Q: What does r2SCAN give for NiCoFe2 in Pmmm?
A: The net magnetic moment μ is 2.17 μ_B/atom.

Q: What does r2SCAN give for ZnNi20Sc2B6 in Fm-3m?
A: The net magnetic moment μ is 0.00 μ_B/atom.

Task: estimate the r2SCAN result for ThYH4 in P4/mmm.
Answer: net magnetic moment μ 0.00 μ_B/atom

Q: What does r²SCAN+rVV10 give for Ac2BiO2 in Cmce?
A: The net magnetic moment μ is 0.00 μ_B/atom.

Q: What does HSE06 give for RbZnAuTe2 in Pbcm?
A: The net magnetic moment μ is 0.00 μ_B/atom.

Task: estimate the r²SCAN+rVV10 result for Al2Ge2S7 in Imm2.
Answer: net magnetic moment μ 0.00 μ_B/atom

Q: What does r2SCAN give for PdTlTe in Pnma?
A: The net magnetic moment μ is 0.00 μ_B/atom.

Q: What does r2SCAN give for K12WO6 in P21/c?
A: The net magnetic moment μ is 0.00 μ_B/atom.

Q: What does r2SCAN give for MgGe3O6 in P312?
A: The net magnetic moment μ is 0.00 μ_B/atom.

Q: What does r²SCAN+U give for spinel Cu2GeO4 in I41/amd?
A: The net magnetic moment μ is 0.00 μ_B/atom.

Task: estimate the r2SCAN result for AlScZn2O5 in P6_3/mmc.
Answer: net magnetic moment μ 0.00 μ_B/atom

Task: estimate the r²SCAN+rVV10 result for CeSr2S4 in Pbam.
Answer: net magnetic moment μ 0.00 μ_B/atom

Task: estimate the r²SCAN+rVV10 result for Zn3K2Te4 in Ibam.
Answer: net magnetic moment μ 0.00 μ_B/atom

Q: What does r2SCAN give for CoMn2B2 in Cmmm?
A: The net magnetic moment μ is 1.39 μ_B/atom.

Task: estimate the r2SCAN result for Pt2In2As in P3m1.
Answer: net magnetic moment μ 0.00 μ_B/atom

Q: What does r2SCAN give for BePtOsSi in P2_1?
A: The net magnetic moment μ is 0.00 μ_B/atom.